Computed values

According to PBEsol, the (100) facet of LaRh2B2N (I4/mmm) (film 7.7 angstroms in thickness) (remark: doubtful) has a D(E) averaged from about 0.2 eV below to about 0.2 eV above E_F of 0.341 states/eV per atom.
At the LDA level, the (10-10) facet of Ca2Mg3Zn (P63/mmc) (film 5.3 angstroms in thickness) shows a D(E) averaged from about 0.2 eV below to about 0.2 eV above E_F of 0.878 states/eV per atom.
At the r2SCAN+rVV10 level, the (10-11) facet of V6Fe7 (R-3m) (film 11.8 angstroms in thickness) (remark: doubtful) shows a D(E) averaged from about 0.2 eV below to about 0.2 eV above E_F of 0.932 states/eV per atom, a spin polarization near E_F of -6.91 % and a largest on-site spin moment of 3.166 Bohr magnetons.
At the HSE06 level, a (100)-oriented film of Ta3V2C5 (roughly 9 Å in thickness, a {211} face of the cubic parent, outermost tantalum substituted with niobium) shows a D(E) averaged from about 0.2 eV below to about 0.2 eV above E_F of 0.226 states/eV per atom.
According to PBEsol, a (010)-oriented film of CaNiAl (≈8-Å-thick layer with the outermost Ni substituted by Pt, indices in the ordered crystal's lattice basis) has a D(E) averaged from about 0.2 eV below to about 0.2 eV above E_F of 0.434 states/eV per atom.
According to SG4, the (110) facet of Ta3Mo8 (C2/m) (film 8.3 angstroms in thickness) has a D(E) averaged from about 0.2 eV below to about 0.2 eV above E_F of 0.808 states/eV per atom.
According to r2SCAN, CaLa4N4 (I4/m) has a D(E) averaged from about 0.2 eV below to about 0.2 eV above E_F of 0.520 states/eV per atom.
According to PBEsol, the (110) facet of Ca3Mg2Al (P4/mmm) (film 10.8 angstroms in thickness) has a D(E) averaged from about 0.2 eV below to about 0.2 eV above E_F of 0.847 states/eV per atom.
According to r2SCAN, the (100) facet of Sc2SbSe (Pnma) (film 16.9 angstroms in thickness) has a D(E) averaged from about 0.2 eV below to about 0.2 eV above E_F of 0.506 states/eV per atom.
According to r2SCAN, the (110) surface of NbW2Mo (F-43m) (9.0 Å film) (remark: doubtful) has a D(E) averaged from about 0.2 eV below to about 0.2 eV above E_F of 0.638 states/eV per atom.
At the HSE06 level, the (100) surface of CoNi5 (Cmmm) (10.4 Å film) (remark: doubtful: the run may have ended in a false, metastable or unconverged electronic or spin state) shows a D(E) averaged from about 0.2 eV below to about 0.2 eV above E_F of 0.242 states/eV per atom, a spin polarization near E_F of 20.95 % and a largest on-site spin moment of 2.292 Bohr magnetons.
According to r2SCAN, a (10-10)-oriented film of ScCoGe (≈11-Å-thick layer with the outermost Sc substituted by Ti, indices in the ordered crystal's lattice basis) has a D(E) averaged from about 0.2 eV below to about 0.2 eV above E_F of 0.632 states/eV per atom, a spin polarization near E_F of -26.13 % and a largest on-site spin moment of 1.800 Bohr magnetons.
At the r2SCAN level, the (110) facet of Co2GaGe (Fm-3m) (film 8.1 angstroms in thickness) shows a D(E) averaged from about 0.2 eV below to about 0.2 eV above E_F of 0.493 states/eV per atom, a spin polarization near E_F of 12.11 % and a largest on-site spin moment of 0.644 Bohr magnetons.
According to LDA, the (10-10) facet of In2AlAs3 (P-3m1) (film 16.9 angstroms in thickness) has a D(E) averaged from about 0.2 eV below to about 0.2 eV above E_F of 0.414 states/eV per atom.
According to vdW-DF-cx, the (100) facet of Y2Ni2Ga (Immm) (film 8.3 angstroms in thickness) has a D(E) averaged from about 0.2 eV below to about 0.2 eV above E_F of 0.858 states/eV per atom.
At the PBEsol level, the (100) facet of NbNiSi2 (P4/nmm) (film 8.9 angstroms in thickness) shows a D(E) averaged from about 0.2 eV below to about 0.2 eV above E_F of 0.849 states/eV per atom and a largest on-site spin moment of 0.000 Bohr magnetons.
At the HSE06 level, the (110) facet of V2MoFe (Fm-3m) (film 4.1 angstroms in thickness) shows a D(E) averaged from about 0.2 eV below to about 0.2 eV above E_F of 0.816 states/eV per atom.
According to OFR2, the (110) facet of La2PdAl2 (C2/m) (film 8.4 angstroms in thickness) has a D(E) averaged from about 0.2 eV below to about 0.2 eV above E_F of 0.817 states/eV per atom.
According to LDA, Zr3GaO (Cmcm) has a D(E) averaged from about 0.2 eV below to about 0.2 eV above E_F of 0.546 states/eV per atom.
According to r2SCAN, the (110) facet of Ti5Mn4Cu (P4/mmm) (film 4.2 angstroms in thickness) (remark: doubtful) has a D(E) averaged from about 0.2 eV below to about 0.2 eV above E_F of 0.790 states/eV per atom, a spin polarization near E_F of -23.77 % and a largest on-site spin moment of 3.347 Bohr magnetons.
At the LDA (VWN) level, a (001)-oriented film of TiGe (approx. thickness 9 Å, Hf instead of the outermost Ti) shows a D(E) averaged from about 0.2 eV below to about 0.2 eV above E_F of 0.401 states/eV per atom.
At the SOGGA level, the (100) facet of PtPb2 (I4/mcm) (film 13.9 angstroms in thickness) shows a D(E) averaged from about 0.2 eV below to about 0.2 eV above E_F of 0.497 states/eV per atom.
At the BEEF-vdW level, the (101) facet of PdNiCu4 (P4/mmm) (film 10.2 angstroms in thickness) shows a D(E) averaged from about 0.2 eV below to about 0.2 eV above E_F of 0.559 states/eV per atom.
At the PBEsol level, the (100) facet of Ir3RhIn4 (I4/mmm) (film 9.1 angstroms in thickness) shows a D(E) averaged from about 0.2 eV below to about 0.2 eV above E_F of 0.516 states/eV per atom.
According to r2SCAN, LaBi2Sb2 (Cmcm) has a D(E) averaged from about 0.2 eV below to about 0.2 eV above E_F of 0.450 states/eV per atom.
According to r2SCAN, an atomically thin sheet of MoVS4 (Cm) (1L) has a D(E) averaged from about 0.2 eV below to about 0.2 eV above E_F of 0.473 states/eV per atom.
At the LDA level, a (311)-oriented film of NiSi2 (approx. thickness 15 Å, Al instead of the outermost Si) shows a D(E) averaged from about 0.2 eV below to about 0.2 eV above E_F of 0.330 states/eV per atom.
According to HSE06, the (11-20) facet of Fe5Ge (P-3m1) (film 8.0 angstroms in thickness) has a D(E) averaged from about 0.2 eV below to about 0.2 eV above E_F of 0.283 states/eV per atom, a spin polarization near E_F of -27.00 % and a largest on-site spin moment of 3.069 Bohr magnetons.
At the r2SCAN level, the (100) surface of Ni7GaAs2 (I4/mmm) (3.6 Å film) (remark: doubtful: the cells may differ in a second way, such as a distortion that only some of them made, so their differences needn't come from the stated change) shows a D(E) averaged from about 0.2 eV below to about 0.2 eV above E_F of 0.920 states/eV per atom.
At the r2SCAN level, the (010) facet of CoNi3Al3 (Imm2) (film 8.8 angstroms in thickness) shows a D(E) averaged from about 0.2 eV below to about 0.2 eV above E_F of 0.607 states/eV per atom, a spin polarization near E_F of -23.51 % and a largest on-site spin moment of 1.867 Bohr magnetons.
At the mBEEF level, RuRh3 (Pm-3m) shows a D(E) averaged from about 0.2 eV below to about 0.2 eV above E_F of 1.131 states/eV per atom and a Fermi-surface average of v_F of 5.135 10⁵ m/s.
At the PBEsol+SOC level, the (100) facet of HfTiCu (P4/nmm) (film 7.6 angstroms in thickness) shows a D(E) averaged from about 0.2 eV below to about 0.2 eV above E_F of 1.167 states/eV per atom.